First-principles data

crystal & space group & method & volume per atom [A^3/atom] \\
\hline
Ca4YScS6 & C2/m & DFT (PBEsol) & 20.8 \\